Calculated properties

When the (001) surface of RbNaCdO2 (C2/c) (7.2 Å film) is calculated with r2SCAN+D3(BJ)-ATM, the computed lowest direct bandgap is 1.752 eV.

When the (1 0 0) surface of tetragonal Al2GaAsSb2 (I-4m2) (8.5 Å thick film) is calculated with DFT (r2SCAN), the computed lowest direct bandgap is 1.172 eV.

When CrP4 (C2/c) is calculated with HISS (remark: doubtful), the computed lowest direct bandgap is 0.869 eV.

We ran hybrid DFT (HSE06) on the (110) surface of Ba2MgSeO6 (Fm-3m) (8.4 Å film) and found that its computed lowest direct bandgap is 2.708 eV.